Calculated properties

vdW-DF3-opt2 gives TiNb2S6 (P-3m1) a volume of 18.6 Å³/atom.

revTPSS gives TiScN (P4/nmm, No. 129) a volume of 13.6 Å³/atom.

HSE06 hybrid DFT predicts that Ti₃ZrNiMgO₁₀ (P1̄, No. 2) has a volume of 10.8 Å³/atom.

r2SCAN meta-GGA gives TlLiSe₂ (I4̄2d, No. 122) a volume of 27.4 Å³/atom.

r2SCAN+rVV10 gives VNbO₂F₆ (Amm2, No. 38) a volume of 12.3 Å³/atom.

r2SCAN meta-GGA gives NbTa₂B₆ (P6/mmm, No. 191) a volume of 9.2 Å³/atom.

r2SCAN+rVV10 gives Sr₂RaGe₂Si₂Se (I4cm, No. 108) a volume of 28.9 Å³/atom.

r2SCAN meta-GGA gives Sn₃PbO₈ (P2, No. 3) a volume of 12.3 Å³/atom.

HSEsol predicts that MgAl2Si2C4 (P21/c) has a volume of 10.7 Å³/atom.

r2SCAN meta-GGA gives GaCo₄Fe (C2/m, No. 12) a volume of 11.5 Å³/atom.

r2SCAN meta-GGA gives Pd₆LaCa (P4mm, No. 99) (no spin) a volume of 18.2 Å³/atom.

r2SCAN meta-GGA gives Ti4CuO2 (P63/mmc) a volume of 12.2 Å³/atom.